Fe2CoPd3 (P4/mmm), (110) surface, 11.2 Å film by HSE06 (remark: doubtful: it includes the strain energy of another functional's geometry) -> E_surf 1.48 J/m^2
BaCuPS4 (I-4), (100) surface, 13.5 Å film by r2SCAN -> E_surf 0.15 J/m^2
trigonal tantalum tungsten nitride (TaWN) (P3m1), (11-20) surface plane, 4.6 Å film by TM (remark: doubtful: it includes the strain energy of another functional's geometry) -> E_surf 2.79 J/m^2
monoclinic calcium bismuth oxide (CaBi2O4) (C2/m), (110) surface plane, 13.3 Å film by SevenNet-0 (machine-learned potential) -> E_surf 0.49 J/m^2
Au2In2SnBi (R3m), (11-20) surface, 4.6 Å film by HSEsol (remark: doubtful: it includes the strain energy of another functional's geometry) -> E_surf 0.64 J/m^2
cubic Sr-Mg-La-In compound SrMgLaIn(110) surface (F-43m), 8.4 Å film by HSE06 (remark: doubtful: it includes the strain energy of another functional's geometry) -> E_surf 0.68 J/m^2
cubic hafnium nickel germanide (HfNiGe) (F-43m), (110) surface plane, 10.2 Å film by SevenNet-l3i5 (machine-learned potential) -> E_surf 1.57 J/m^2
orthorhombic PtGe2 (platinum digermanide) (Pnnm), (110) surface plane, 12.7 Å film by r2SCAN -> E_surf 0.99 J/m^2